At the DFT (PBE) level, ReGe2 [I4/mmm, #139] shows a lowest optical phonon at the zone centre (negative if imaginary) of 142.2 cm⁻¹.
According to DFT (PBEsol), a 2D sheet of GeP (-1.2% biaxial strain in its plane) (remark: doubtful) has a hole mass (harmonic mean over directions) of 0.338 m_e.
At the DFT (PBEsol) level, Mg5HgSe2Te4 [P3m1, #156] shows an electron effective mass of 0.11 m_e.
According to mBJ, ZnCd2CaO4 [Cm, #8] has a hole mass (harmonic mean over directions) of 1.236 m_e.
At the DFT (PBEsol) level, TiSrO2Se [Pmm2, #25] shows a calculated smallest direct gap of 1.187 eV.
According to DFT (PBE), CsCl-type CoTi (remark: doubtful) has a density of states within about 0.2 eV of the Fermi level of 0.904 states/eV per atom, a mean Fermi velocity of 3.395 10⁵ m/s and a largest spin moment on one atom of 0.948 μB.
At the MACE-MPA-0 (machine-learned potential) level, TaNbB2 [R-3m] shows a shear modulus (Hill average) of 191.7 GPa, a Young's modulus (Hill average) of 470.8 GPa, an elastic constant C11 of 526.5 GPa, an elastic constant C12 of 142.5 GPa, an elastic constant C13 of 193.8 GPa and an elastic constant C33 of 482.1 GPa.
According to DFT (PBEsol), AlInCu2Se4 [P-3m1, #164] has an elastic constant C33 of 215.9 GPa, an elastic constant C44 of 1.45 GPa and a Poisson's ratio (Hill average) of 0.403.